Simulation summary

HSE06 run on K2PtS15 in Cc finished: calculated electronic band gap = 2.66 eV
HSE06 run on EuHfS3 in Pnma finished: calculated electronic band gap = 1.22 eV
HSE06 run on CaNpF6 in Fm-3m finished: calculated E_g (direct) = 4.26 eV
r2SCAN run on Ag5TeSe4 in P-1 finished: D(E_F) with spin-orbit interaction = 0.13 per eV per atom